DFT results

Within scalar-relativistic LDA, a two-atom system of uncharged Li and Be in free space (lowest-energy state found, zero impact parameter, as a function of c.m. collision energy) (remark: not checked against measurements) is found to have a classical turning point at 1 eV of 1.658 angstrom, a classical turning point at 3 eV of 1.383 angstrom, a classical turning point at 10 eV of 0.926 angstrom, a classical turning point at 30 eV of 0.619 angstrom, a classical turning point at 100 eV of 0.3962 angstrom and a classical turning point at 300 eV of 0.2303 angstrom.

A Zn atom (neighbours O at 1.96, 2.01, 2.02, 2.15 and 2.23 Å; nearest metal Ga at 2.89 Å) in amorphous In-Ga-Zn oxide (In:Ga:Zn = 2:2:1) (defect-free, quenched sample 3) was studied in LAK ΔSCF on r2SCAN geometries (remark: not checked against measurements; a learned potential made the glass), where its XPS chemical shift ΔE_b of the Zn 2p level relative to its mean in the defect-free film equals 0.03 eV.

Within B2GP-PLYP-D3(BJ)//ωB97X-D3(BJ), the electron-induced dipolar dissociation of gaseous RuCl(NH₂) into RuCl⁺ and NH₂⁻ (remark: not checked against measurements) is found to have a 0 K thermochemical threshold energy of 10.58 eV.

The Cl–vacancy complex (Cl_O–Vac_O) in baddeleyite (zirconium dioxide) (charge -2, spin 1/2, on the O site with 4 Zr at a mean 2.21 Å and the O site with 3 Zr at a mean 2.09 Å, about C1 symmetry, nucleus: Zr with 6 O at 2.10 to 2.30 Å, with the most spin) was studied in DD-PBE0 on HSE06 geometries (remark: hardly checked against measurements for such a metal; much of the isotropic part may be the PAW potential's error; the isotropic part is numerically unsure by about 3 MHz; the orbital term is left out, and may be large; the isotropic part lacks core polarization), where its isotropic component of the ⁹¹Zr hyperfine tensor equals 31.8 MHz.

Within r2SCAN with HSE06 band edges, P on O's site in HfZrO4 (Cmmm) (on the 4g site with 1 Hf + 2 Zr neighbours at a mean 2.10 Å) (remark: the host's gap may be too narrow; this method missed its lab check) is found to have a charge-state transition level (1−/3+) referenced to the VBM of 3.13 eV and a charge-state transition level (1−/3+) under the CBM of 2.16 eV.

An In atom (bonded to 5 O at 2.07 to 2.32 Å) (the higher in coupling of 2 such) in amorphous In₂O₃ (pristine structure from quench run 2) was studied in LAK on r2SCAN geometries (remark: such values missed their lab check, which had only other elements; a learned potential made the glass; the sign means little, as η is near 1), where its ¹¹⁵In quadrupolar coupling constant C_Q equals 201 MHz.

Within LAK on r2SCAN geometries, Zn-site-doped ZnO (P63mc, [Nb]/([Nb]+[Zn]) = 2.78%, N_Nb = 1.2×10²¹ cm⁻³) (periodic array of neutral dopants, at the undoped r2SCAN lattice, site symmetry m, no spin-orbit coupling) (remark: the same calculation in HSE06 missed its lab check; another form is close in energy, and other methods may prefer it) is found to have a rigid-band blue shift of the absorption edge of the undoped host at the same electron density of 1.319 eV, an optical mass for the same number of electrons added to the frozen bands of the undoped host of 0.469 m_e and an unscreened plasma energy of the undoped host in the rigid-band approximation at the same electron concentration of 1.86 eV.

Within RPBE//rev-vdW-DF2, the elementary step c-(CH(O)CHCHCHCHCH)* → C₆H₆* + O* over Mo(321) (remark: not checked against measurements) is found to have a ΔE_rxn (species adsorbed separately) of -1.52 eV.